At the r2SCAN meta-GGA level, MnCoSi (space group P-62m) shows a nearest-neighbour Co–Si distance of 2.26 Å and a nearest-neighbour Mn–Si distance of 2.49 Å.